{"compound": "C₁₀H₂₆Co₃N₄O₂₀P₄", "space_group": "No. 2", "method": "r2SCAN+U+rVV10", "dE_g/dP [meV/GPa]": 12.3, "calculated band-gap deformation potential dE_g/d ln V [eV]": -0.43, "calculated dE_g^dir/d ln V [eV]": -0.41, "fractional change in magnetic moment per fractional change in volume": 0.00, "K [GPa]": 35.3}
{"compound": "Ga2SeO6", "space_group": "P42/mnm", "method": "DFT-r2SCAN", "dE_g/dP [meV/GPa]": 45.1, "calculated band-gap deformation potential dE_g/d ln V [eV]": -9.56, "calculated dE_g^dir/d ln V [eV]": -9.56, "K [GPa]": 212}
{"compound": "Mg2SiSe4", "space_group": "I-42m", "method": "r2SCAN+rVV10", "dE_g/dP [meV/GPa]": -14.8, "calculated band-gap deformation potential dE_g/d ln V [eV]": 0.49, "K [GPa]": 33.4}
{"compound": "AgTe₂Tl₃", "space_group": "No. 14", "method": "r2SCAN+rVV10", "dE_g/dP [meV/GPa]": -98.4, "calculated band-gap deformation potential dE_g/d ln V [eV]": 2.82, "calculated dE_g^dir/d ln V [eV]": 1.13, "K [GPa]": 28.7}
{"compound": "BaSrS2", "space_group": "P4/nmm", "method": "r2SCAN+rVV10", "dE_g/dP [meV/GPa]": -38.2, "calculated band-gap deformation potential dE_g/d ln V [eV]": 1.90, "calculated dE_g^dir/d ln V [eV]": 1.90, "K [GPa]": 49.6}
{"compound": "CaCrF₇Sr", "space_group": "No. 62", "method": "r2SCAN+U", "dE_g/dP [meV/GPa]": 13.1, "calculated band-gap deformation potential dE_g/d ln V [eV]": -0.90, "calculated dE_g^dir/d ln V [eV]": -0.86, "fractional change in magnetic moment per fractional change in volume": 0.03, "K [GPa]": 68.3}
{"compound": "AuF₆Rh", "space_group": "No. 12", "method": "r2SCAN+rVV10", "dE_g/dP [meV/GPa]": 7.4, "calculated band-gap deformation potential dE_g/d ln V [eV]": -0.33, "calculated dE_g^dir/d ln V [eV]": -0.68, "K [GPa]": 45.1}
{"compound": "N₂O₆Tl", "space_group": "No. 1", "method": "DFT-r2SCAN", "dE_g/dP [meV/GPa]": 53.7, "calculated band-gap deformation potential dE_g/d ln V [eV]": -0.53, "calculated dE_g^dir/d ln V [eV]": 0.01, "K [GPa]": 9.8}